Crystal  System  Theory  Remark  Core-level S 2p binding-energy shift (relative to the mean line inside the monolayer MoS2) [eV]
a-HfO2 on monolayer MoS2  S atom (bonded to 3 Mo at 2.38 to 2.39 Å; 1.6 Å into the monolayer MoS2 from the interface) in a stack  r2SCAN ΔSCF on HSE06+D3(BJ) geometries  atoms' shifts narrowly missed their lab check; one small model of the interface  0.00